| formula | case | theory | remark | result |
|---|---|---|---|---|
| N on O's site with added F near the interface of amorphous SiO2 on amorphous InGaZnO4 | 3.0 Å into the amorphous InGaZnO4 from interface 1 | TASK | one site in one model; a metastable level in HSE06; includes a wider rearrangement of the stack; an unsure charge correction; its depth differs with its charge; the same calculation in HSE06 missed its lab check | thermodynamic transition level ε(+3/+2) relative to the valence band maximum of amorphous InGaZnO4 1.02 eV |
| Al on Ga's site near the interface of amorphous Al2O3 on amorphous InGaZnO4 | 2.2 Å into the amorphous InGaZnO4 from interface 1, at a site bonded to 5 O | hybrid DFT (HSE06) | one site in one model; a metastable level; includes a wider rearrangement of the stack; involves a charge at which the stack's own anions bond to each other; this method missed its lab check | thermodynamic transition level ε(+2/+1) relative to the valence band maximum of amorphous InGaZnO4 1.88 eV; (+2/+1) charge transition level below the CBM of amorphous InGaZnO4 0.74 eV; thermodynamic transition level ε(+2/+1) relative to the valence band maximum of amorphous Al2O3 1.47 eV; (+2/+1) charge transition level below the CBM of amorphous Al2O3 3.96 eV |